Calculated properties

Calculations on monoclinic Na2Bi2S3Te in Cm (+1.6% [100] uniaxial strain) with PBEsol+D3 yield a me* of 0.21 m₀.